GaHo4S3 (Pm-3m, cubic) | r²SCAN (remark: 4f moments left out) | magnetic moment per atom: 0.0 μB/atom
(31-1) CdCu2Se2SnTe2 surface (C2, monoclinic) | r2SCAN+rVV10 (remark: may be polar) | surface energy γ: 0.5 J/m^2
Co4FeNi4 (I4/mmm, tetragonal) | r²SCAN | formation enthalpy: 0.0 eV atom⁻¹
(114) CuInSiTe4 surface (I-4, tetragonal) | r2SCAN+rVV10 (remark: may be polar) | surface energy γ: 0.6 J/m^2